Simulation summary

Calculations on an In atom (neighbours O at 2.03, 2.13, 2.16, 2.22 and 2.29 Å; nearest metal Zn at 3.07 Å; 2.91 Å from the defect) at interstitial H (charge +1; as a hydroxyl; nearest metals Zn at 2.4 Å, Zn at 2.4 Å, In at 2.6 Å, Zn at 2.7 Å and In at 2.9 Å) in amorphous InGaZnO4 (cooled at 3 K/ps) with r²SCAN (remark: such values missed their lab check, which had only other elements; a learned potential made the glass) yield a quadrupole coupling C_Q of ¹¹⁵In of -263 MHz and a field-gradient asymmetry η of 0.62.
With r2SCAN on r2SCAN+rVV10 geometries, we obtain for a surface O atom (bonded to 2 Si; 1.8 Å below the surface's top heavy atom; one of 7 alike) of α-quartz SiO2(0001) with 9.7 F per nm² a Bader charge of O (ground state) of -1.61 e and a Bader charge of O (with the core hole, counting its charge) of -0.88 e.
Calculations on the fluorine–hydrogen complex (F_{O}–H_{i}) in baddeleyite-type HfO2 (3-fold Hf-coordinated O site, mean distance 2.08 Å, total magnetic moment 1 μB for q = -1 and 0 μB for q = -2, metastable configuration for q = -2) with r²SCAN (remark: one charge is never the lowest (negative U); one charge would lose its carrier to a band; from an extrapolated curve; such values missed their lab check) yield a relaxation energy (charge -2, from the geometry of charge -1) of 0.49 eV and a Huang Rhys factor (charge -2, from the geometry of charge -1) of 13.
Calculations on the reaction Al(acnac)2* + F* → Al vacancy + AlF(acnac)2(g) (acnac = 4-iminopent-2-en-2-olate) at a top Al atom (originally bonded to 3 O and 3 F) on fluorine-passivated α-Al2O3(0001) with 15.3 fluorine atoms per nm² (1.37 nm² surface cell) with RPBE//r2SCAN+rVV10 (remark: not checked against measurements; a state may be metastable; crowded by its periodic images) yield a desorption energy of the etch product of 0.13 eV.